Simulation summary

GFN1-xTB (tight binding) run on ZrSi4C5 (I-4, tetragonal) finished: Voigt–Reuss–Hill shear modulus = 79.74 GPa, aggregate Young's modulus Y (VRH) = 209.2 GPa, C11 = 266.4 GPa, C12 = 139.0 GPa, C13 = 147.8 GPa
PBE run on lithium bromide (LiBr) (Fm-3m, cubic), lattice fixed to that of LiCl finished: Voigt–Reuss–Hill shear modulus = 33.92 GPa, aggregate Young's modulus Y (VRH) = 85.32 GPa, ν_VRH = 0.258, longitudinal wave velocity of the polycrystalline aggregate = 4.991 km/s, transverse elastic wave velocity in the polycrystal = 2.852 km/s [experiment: unstrained LiBr (NaCl structure, Fm-3m): shear modulus 15.02 GPa (polycrystal, 298 K, Voigt-Reuss-Hill average of single-crystal constants, from single-crystal elastic constants), Young's modulus 37.67 GPa (polycrystal, 298 K, Voigt-Reuss-Hill average of single-crystal constants, from single-crystal elastic constants), longitudinal speed of sound 3.622 km/s (polycrystal, derived from elastic constants and density, VRH average), transverse speed of sound 2.072 km/s (polycrystal, derived from elastic constants and density, VRH average); unstrained LiBr (rock salt, Fm-3m): Poisson's ratio 0.253 (295 K, Hill average of single-crystal elastic constants, ultrasonic pulse)]
PBEsol run on Y2Sc3N5 (Immm, orthorhombic) finished: Voigt–Reuss–Hill shear modulus = 141.8 GPa, aggregate Young's modulus Y (VRH) = 340.9 GPa, ν_VRH = 0.202, longitudinal wave velocity of the polycrystalline aggregate = 8.635 km/s, transverse elastic wave velocity in the polycrystal = 5.278 km/s, Debye temperature from elastic constants = 748.0 K
PET-OMat-S (machine-learned potential) run on Mg10LiPb (P-62m, hexagonal) finished: Voigt–Reuss–Hill shear modulus = 14.97 GPa, aggregate Young's modulus Y (VRH) = 38.80 GPa, C11 = 51.51 GPa, C12 = 24.02 GPa, C13 = 19.44 GPa, C33 = 56.03 GPa
MACE-MPA-0 (machine-learned potential) run on Mn2RuPtAs2 (Pmn21, orthorhombic) finished: Voigt–Reuss–Hill shear modulus = 33.35 GPa, aggregate Young's modulus Y (VRH) = 92.11 GPa
MACE-MPA-0 (machine-learned potential) run on Fe4Co3Mn (P4/mmm, tetragonal) finished: Voigt–Reuss–Hill shear modulus = 92.94 GPa, aggregate Young's modulus Y (VRH) = 236.3 GPa, C11 = 242.6 GPa, C12 = 137.9 GPa, C13 = 138.2 GPa, C33 = 235.3 GPa
GFN1-xTB (tight binding) run on Ga7P6As (Cm, monoclinic) finished: Voigt–Reuss–Hill shear modulus = 36.74 GPa, aggregate Young's modulus Y (VRH) = 93.23 GPa, ν_VRH = 0.269, theoretical Vickers hardness (Hv, empirical model) = 5.548 GPa, longitudinal wave velocity of the polycrystalline aggregate = 5.449 km/s, transverse elastic wave velocity in the polycrystal = 3.064 km/s
MACE-MPA-0 (machine-learned potential) run on VMn2Hf (Fm-3m) finished: Voigt–Reuss–Hill shear modulus = 65.45 GPa, aggregate Young's modulus Y (VRH) = 175.4 GPa, C11 = 312.8 GPa, C12 = 118.2 GPa, C44 = 49.93 GPa, ν_VRH = 0.340